DFT results

- Ti2Ir [I4/mmm, No. 139], neutral point defect V(Ti), 27-atom cell, Ir-rich: MS-PBEl (remark: doubtful: it includes the strain energy of another functional's geometry) formation enthalpy 2.87 eV
- Sc8Se5S [Immm]: MACE-MPA-0 (machine-learned potential) modulus of rigidity (Hill average) 35.30 GPa, Young's modulus (Voigt–Reuss–Hill average) 89.94 GPa, highest Γ-point phonon frequency of the simulation cell 328.0 1/cm, E_mix (ref. Sc4S3 and Sc4Se3, both Cmmm) 11.45 meV atom⁻¹, isotropic Poisson ratio (VRH) 0.274, longitudinal wave velocity of the polycrystalline aggregate 5.109 km s⁻¹